DFT results

With r2SCAN+rVV10, we obtain for CuSO4 (Pban) a formation energy of -1.18 eV/atom. Measurements on CuSO4 (chalcocyanite, Pnma) find a formation enthalpy of -184.36 kcal/mol, or -1.3324 eV/atom. With DFT (r2SCAN), we obtain for Mg3Bi (Pm-3m) an atomic volume of 24.0 Å³/atom. Calculations on PrAsSe (P4/nmm) with DFT (r2SCAN) yield an average Bader charge of Pr of 1.79 e, an average Bader charge of As of -0.56 e and an average Bader charge of Se of -1.23 e. With r2SCAN+rVV10 shifted to the HSE06 gap, we obtain for CdCuKS2 (P2/c) an index of refraction for 589 nm light polarized perpendicular to the bc-plane of 2.23, a nb(589 nm) of 2.24 and a c-axis refractive index at 589 nm of 2.30. With DFT (r2SCAN), we obtain for ScPd8Bi2 (Immm) a minimum Sc–Pd interatomic distance of 2.77 Å, a nearest-neighbour spacing d(Pd–Pd) of 2.78 Å and a minimum Pd–Bi interatomic distance of 2.79 Å. Calculations on Al3Ir2Mg2 (C2/m) with DFT (r2SCAN) yield a real part ε1 of the complex permittivity for 633 nm light of -3.2 and a dielectric loss factor ε″ at 633 nm wavelength of 11. Calculations on InP4N7 (Pmn21) with DFT (r2SCAN) yield an average Bader charge of In of 0.83 e, an average Bader charge of P of 3.63 e and an average Bader charge of N of -2.19 e. With DFT (r2SCAN), we obtain for Pt5Sc6Ge (P2/m) a ρλ product along the least favorable axis of 19.9 ×10⁻¹⁶ Ω m². Calculations on RbK2GeSe3 (C2/m) with r2SCAN+rVV10 yield a Ge quadrupolar coupling constant CQ (absolute value) of 20.4 MHz and a highest nuclear quadrupole resonance frequency of germanium of 3.39 MHz. Calculations on PbCs2Br6 (Fm-3m) with r2SCAN+rVV10 yield an atomic volume of 35.6 Å³/atom. Calculations on C12H20CuN12Na2O18 (P-1) with r2SCAN+rVV10 yield a bulk modulus K of 32 GPa. Calculations on Ru3Zr2Y (P4/mmm) with DFT (r2SCAN) yield a Drude plasma energy ħΩ_p of 5.14 eV, a Fermi-surface rms average of vF of 7.77 ×10⁵ m/s, an electrical resistivity times electron MFP of 15.1 ×10⁻¹⁶ Ω m², a smallest principal plasma frequency of 5.01 eV, a maximum plasma frequency of 5.20 eV and a product of resistivity and electron mean free path along the most favourable axis of 14.9 ×10⁻¹⁶ Ω m². Calculations on Mn6CrV5 (Immm) with DFT (r2SCAN) yield a magnetization of 0.10 T and a spin polarisation at the Fermi level of 32 %. Calculations on Al12Bi2Ba6O27 (R3) with DFT (r2SCAN) yield a formation energy of -3.11 eV/atom. Calculations on AgNiSr2 (Amm2) with DFT (r2SCAN) yield a PDOS(EF) of strontium 4d orbitals per eV per atom of Sr of 0.41, a PDOS(EF) of nickel 3d orbitals per eV per atom of Ni of 0.47 and a PDOS(EF) of silver 4d orbitals per eV per atom of Ag of 0.031. With DFT (r2SCAN), we obtain for ZnCo6Y12 (Im-3) a Drude plasma energy ħΩ_p of 1.65 eV, a Fermi-surface rms average of vF of 1.62 ×10⁵ m/s, an electrical resistivity times electron MFP of 32.2 ×10⁻¹⁶ Ω m² and a current spin polarization of 8 %. Calculations on MgBi2O5 (Pbca) with DFT (r2SCAN) yield a computed energy band gap of 0.97 eV. Calculations on ZnPdY2 (P21/m) with DFT (r2SCAN) yield a density of states at the Fermi level of 0.77 per eV per atom. Calculations on K3TlMn2Br9 (P-3m1) with r2SCAN+U+rVV10 yield a minimum Mn–Br interatomic distance of 2.60 Å, a minimum Tl–Br interatomic distance of 2.90 Å and a minimum K–Br interatomic distance of 3.57 Å. With DFT (r2SCAN), we obtain for TlCuFeSe2 (I-4m2) a computed energy band gap of 0.22 eV. Calculations on TiAg8Se6 (Pmn21) with r2SCAN with spin–orbit coupling yield a r2SCAN band gap with spin-orbit coupling of 0.85 eV. Calculations on SnAlPd5 (P4/mmm) with DFT (r2SCAN) yield a PDOS(EF) of palladium 4d orbitals per eV per atom of Pd of 0.20, a PDOS(EF) of aluminum 3p orbitals per eV per atom of Al of 0.15, a PDOS(EF) of tin 5s orbitals per eV per atom of Sn of 0.042 and a PDOS(EF) of tin 5p orbitals per eV per atom of Sn of 0.39. Calculations on Zr2Ba3O6 (I4/mmm) with DFT (r2SCAN) yield an optical reflectivity R at 450 nm of 12 %, an optical reflectivity R at 550 nm of 12 %, an optical reflectivity R at 633 nm of 10 % and an optical reflectivity R at 650 nm of 10 %. With r2SCAN shifted to the HSE06 gap, we obtain for HfBi2SrO6 (R3) a direct absorption edge (α = 1 μm⁻¹) of 4.25 eV, a computed absorption onset relative to the band gap of 0.07 eV, a direct absorption edge (α = 10 μm⁻¹) of 4.30 eV, a linear absorption coefficient (direct transitions, 589 nm) of 0.00 per μm and a maximum theoretical PV efficiency for a 0.5-micrometer-thick absorber (direct absorption only) of 0.0 %.